Computed values

| crystal | symmetry | case | theory | result |
|---|---|---|---|---|
| tetragonal Pt2Si | - | +2% uniaxial strain along [001], other dimensions held | MACE-MPA-0 (machine-learned potential) | wavenumber of the lowest-lying optical phonon at the Brillouin zone centre (negative if imaginary) 133.9 cm⁻¹ |
| YAgTe2 | P-3m1 | - | r2SCAN+D3(BJ)-ATM | wavenumber of the lowest-lying optical phonon at the Brillouin zone centre (negative if imaginary) 50.84 cm⁻¹; mean clamped-ion dielectric constant 11.24; static refractive index n(0) averaged over directions 3.353 |
| YGaV2O8 | I-4 | on the lattice of YScV2O8 | r2SCAN meta-GGA | wavenumber of the lowest-lying optical phonon at the Brillouin zone centre (negative if imaginary) -115.4 cm⁻¹; mean clamped-ion dielectric constant 5.416; static refractive index n(0) averaged over directions 2.327; linear birefringence (e-ray index minus o-ray index) -0.189 |
| InCrO2 | R-3m | +1% biaxial strain in the (11-20) plane | r2SCAN meta-GGA | wavenumber of the lowest-lying optical phonon at the Brillouin zone centre (negative if imaginary) 68.53 cm⁻¹ |
| InAl3P2As2 | Amm2 | - | r2SCAN meta-GGA | wavenumber of the lowest-lying optical phonon at the Brillouin zone centre (negative if imaginary) 59.47 cm⁻¹; average κL at room temperature 28.89 W m⁻¹ K⁻¹; mean phonon thermal conductivity κph at room temperature, excluding phonon-isotope scattering 28.94 W m⁻¹ K⁻¹ |
| Rh2Cu3 | R-3m | +1.5% biaxial strain in the (0001) plane | PET-MAD-S 1.6 (machine-learned potential) | wavenumber of the lowest-lying optical phonon at the Brillouin zone centre (negative if imaginary) 75.85 cm⁻¹ |
| ScInSe2 | P63/mmc | +2% biaxial strain in the (0001) plane | r2SCAN meta-GGA | wavenumber of the lowest-lying optical phonon at the Brillouin zone centre (negative if imaginary) 34.80 cm⁻¹ |
| AlZr3Ti2 | P4/mmm | - | EAM (force field) | wavenumber of the lowest-lying optical phonon at the Brillouin zone centre (negative if imaginary) 67.70 cm⁻¹ |
| YScCd | I4mm | - | HSE06 hybrid DFT | wavenumber of the lowest-lying optical phonon at the Brillouin zone centre (negative if imaginary) 113.7 cm⁻¹ |
| Sr2SeH2 | I4/mmm | +2.25% shear strain between [110] and [001] | DFT-LDA | wavenumber of the lowest-lying optical phonon at the Brillouin zone centre (negative if imaginary) 102.9 cm⁻¹; mean clamped-ion dielectric constant 5.350; static refractive index n(0) averaged over directions 2.313 |
| CrGe | P213 | +1% biaxial strain in the (001) plane | MACE-MPA-0 (machine-learned potential) | wavenumber of the lowest-lying optical phonon at the Brillouin zone centre (negative if imaginary) 106.5 cm⁻¹ |
| HfZrSnSe6 | R3 | - | rVV10 | wavenumber of the lowest-lying optical phonon at the Brillouin zone centre (negative if imaginary) 37.45 cm⁻¹ |
| YSc2InN4 | P4/mmm | +1% biaxial strain in the (001) plane | MACE-MPA-0 (machine-learned potential) | wavenumber of the lowest-lying optical phonon at the Brillouin zone centre (negative if imaginary) -48.30 cm⁻¹ |
| Pb5SSe3Te | I4mm | -1.5% uniaxial strain along [001] | GFN1-xTB (tight binding) | wavenumber of the lowest-lying optical phonon at the Brillouin zone centre (negative if imaginary) -79.95 cm⁻¹ |
| Mg2Pd3As | R-3m | - | HSE06 hybrid DFT | wavenumber of the lowest-lying optical phonon at the Brillouin zone centre (negative if imaginary) -65.18 cm⁻¹ |
| Hg2SSe | Pmc21 | - | DFT (PBEsol) | wavenumber of the lowest-lying optical phonon at the Brillouin zone centre (negative if imaginary) 21.18 cm⁻¹; average κL at room temperature 0.874 W m⁻¹ K⁻¹; mean phonon thermal conductivity κph at room temperature, excluding phonon-isotope scattering 0.877 W m⁻¹ K⁻¹ |